Computed values

CuMnFeO4 (P4122)
functional: PBE0
magnetic moment per atom: 0.0 Bohr magnetons per atom

CuAgSbO4 (P2/c)
functional: r²SCAN+rVV10
cell volume per atom: 12 Å³/atom